Computed values

DFT (PBEsol) predicts that monoclinic C$_{4}$GaTa$_{2}$Ti (#10) has a D(E) averaged from about 0.2 eV below to about 0.2 eV above E$_{F}$ of 0.228 states/eV per atom, an arithmetic mean of the Voigt and Reuss shear moduli of 156.5 GPa, a VRH Young's modulus of 394.4 GPa, a ν$_{VRH}$ of 0.260, a polycrystalline longitudinal sound velocity of 6.838 km s⁻¹ and a polycrystalline transverse sound velocity of 3.895 km s⁻¹.